Computed values

| Crystal | Case | Method | Zr-N Wiberg bond order (bond to the leaving group) | Intrinsic atomic orbital charge on the central Zr [e] | Intrinsic atomic orbital charge on the leaving N [e] | HOMO energy [eV] | LUMO energy (may be a diffuse state) [eV] |
|---|---|---|---|---|---|---|---|
| aqueous Zr(OH)3-NH2 | before any attack on the bond shown by the dash | ωB97M-V/SMD//B3LYP-D4 | 0.39 | 1.72 | -0.81 | -10.440 | 0.612 |